DFT results

- Zr5Al3C2 in P21/m: r²SCAN calculated density 5.42 g/cm3, signed distance to the hull of all other phases (positive above) 31 meV per atom, cohesive energy (E_coh) 6.16 eV per atom, N(EF) 0.41 per eV per atom
- O7SnTiW in P2_1/c: r²SCAN+rVV10 calculated density 6.81 g/cm3, signed distance to the hull of all other phases (positive above) 48 meV per atom, cohesive energy (E_coh) 6.16 eV per atom
- AlGa2SbTe6 in R-3m: r²SCAN+rVV10 calculated density 6.05 g/cm3, signed distance to the hull of all other phases (positive above) 132 meV per atom, cohesive energy (E_coh) 2.99 eV per atom, N(EF) 0.34 per eV per atom
- CuPtTa in Pnma: r²SCAN calculated density 16.33 g/cm3, signed distance to the hull of all other phases (positive above) 43 meV per atom, cohesive energy (E_coh) 6.27 eV per atom, N(EF) 0.29 per eV per atom
- Cs4WS5 in P213: r²SCAN calculated density 3.73 g/cm3, signed distance to the hull of all other phases (positive above) 71 meV per atom, cohesive energy (E_coh) 3.70 eV per atom
- CoCr2Sc in Pmma, non-spin-polarized: r²SCAN calculated density 6.67 g/cm3, cohesive energy (E_coh) 3.84 eV per atom, N(EF) 0.555 per eV per atom
- Be2SiO4 in Pmn21: r²SCAN calculated density 2.98 g/cm3, signed distance to the hull of all other phases (positive above) 76 meV per atom, cohesive energy (E_coh) 6.29 eV per atom; vs observed: Be2SiO4 (R-3): density = 2.99 g/cm³
- AlHTe in P2_1/c: r²SCAN+rVV10 calculated density 4.14 g/cm3, signed distance to the hull of all other phases (positive above) 26 meV per atom, cohesive energy (E_coh) 3.16 eV per atom
- GeO6Sn2 in P2_1/c: r²SCAN+rVV10 calculated density 6.79 g/cm3, signed distance to the hull of all other phases (positive above) 32 meV per atom, cohesive energy (E_coh) 5.03 eV per atom
- Hf2Li2N5Nb in P-1, non-spin-polarized: r²SCAN calculated density 8.09 g/cm3, cohesive energy (E_coh) 6.15 eV per atom
- GaSe2Zn in Cmc2_1: r²SCAN+rVV10 calculated density 5.12 g/cm3, signed distance to the hull of all other phases (positive above) 24 meV per atom, cohesive energy (E_coh) 3.26 eV per atom
- TiGe3 in Pmma: r²SCAN calculated density 6.25 g/cm3, signed distance to the hull of all other phases (positive above) 81 meV per atom, cohesive energy (E_coh) 4.33 eV per atom, N(EF) 0.25 per eV per atom
- MnFe2Pd in Pmma: r²SCAN calculated density 8.41 g/cm3, signed distance to the hull of all other phases (positive above) 105 meV per atom, cohesive energy (E_coh) 4.33 eV per atom, N(EF) 0.52 per eV per atom
- YMo5 in P6/mmm: r²SCAN calculated density 8.37 g/cm3, signed distance to the hull of all other phases (positive above) 260 meV per atom, cohesive energy (E_coh) 5.12 eV per atom, N(EF) 0.64 per eV per atom
- Ge2MnPd in P2_1/m: r²SCAN calculated density 8.11 g/cm3, signed distance to the hull of all other phases (positive above) 66 meV per atom, cohesive energy (E_coh) 4.01 eV per atom, N(EF) 0.35 per eV per atom
- HfN3Ta in Pba2: r²SCAN calculated density 11.00 g/cm3, signed distance to the hull of all other phases (positive above) -31 meV per atom, cohesive energy (E_coh) 7.32 eV per atom
- NiTcO3 in R-3: r²SCAN+U calculated density 6.51 g/cm3, signed distance to the hull of all other phases (positive above) 28 meV per atom
- AgGa4P3Se2 in I-4m2: r²SCAN+rVV10 calculated density 4.86 g/cm3, signed distance to the hull of all other phases (positive above) 15 meV per atom, cohesive energy (E_coh) 3.63 eV per atom
- AlLaMn3N4 in P-1: r²SCAN calculated density 5.85 g/cm3, signed distance to the hull of all other phases (positive above) 50 meV per atom, cohesive energy (E_coh) 5.03 eV per atom
- Se5SnWZn in P3: r²SCAN+rVV10 calculated density 6.55 g/cm3, signed distance to the hull of all other phases (positive above) 61 meV per atom, cohesive energy (E_coh) 3.92 eV per atom, N(EF) 0.06 per eV per atom
- Se5Y2Zn2 in Pmn2_1: r²SCAN+rVV10 calculated density 5.02 g/cm3, signed distance to the hull of all other phases (positive above) 45 meV per atom, cohesive energy (E_coh) 4.38 eV per atom
- CoMgP4W2 in R3m: r²SCAN+rVV10 calculated density 7.86 g/cm3, signed distance to the hull of all other phases (positive above) 93 meV per atom, cohesive energy (E_coh) 5.19 eV per atom, N(EF) 0.38 per eV per atom
- OZr3 in Imma: r²SCAN calculated density 6.68 g/cm3, signed distance to the hull of all other phases (positive above) 6 meV per atom, cohesive energy (E_coh) 6.49 eV per atom, N(EF) 0.31 per eV per atom
- Mn2N5Ti3 in C2/m: r²SCAN calculated density 5.42 g/cm3, signed distance to the hull of all other phases (positive above) 67 meV per atom, cohesive energy (E_coh) 5.79 eV per atom, N(EF) 0.26 per eV per atom
- Ag2ZnRuO4 in C2/m: r²SCAN calculated density 7.47 g/cm3, signed distance to the hull of all other phases (positive above) 31 meV per atom, cohesive energy (E_coh) 3.99 eV per atom
- ScCrF5 in P21/c: r²SCAN+U calculated density 3.07 g/cm3, signed distance to the hull of all other phases (positive above) 24 meV per atom
- FeScAlCrTe6 in P-1: r²SCAN+rVV10 calculated density 5.39 g/cm3, signed distance to the hull of all other phases (positive above) 77 meV per atom, cohesive energy (E_coh) 3.72 eV per atom, N(EF) 0.28 per eV per atom
- Mg2MnN4W in P3m1: r²SCAN calculated density 7.58 g/cm3, signed distance to the hull of all other phases (positive above) 20 meV per atom, cohesive energy (E_coh) 5.17 eV per atom, N(EF) 0.03 per eV per atom
- As2Cr2Sc in Pnma: r²SCAN+rVV10 calculated density 5.55 g/cm3, signed distance to the hull of all other phases (positive above) 205 meV per atom, cohesive energy (E_coh) 4.17 eV per atom, N(EF) 0.03 per eV per atom
- Co3Fe3Ga2 in Amm2: r²SCAN calculated density 8.30 g/cm3, signed distance to the hull of all other phases (positive above) 91 meV per atom, cohesive energy (E_coh) 4.36 eV per atom, N(EF) 0.49 per eV per atom
- Al16Co2Fe2MgNb3 in P4/mmm: r²SCAN calculated density 4.55 g/cm3, signed distance to the hull of all other phases (positive above) 77 meV per atom, cohesive energy (E_coh) 4.38 eV per atom, N(EF) 0.23 per eV per atom
- NaFeGa4O8 in Cm: r²SCAN+U calculated density 5.41 g/cm3, signed distance to the hull of all other phases (positive above) 13 meV per atom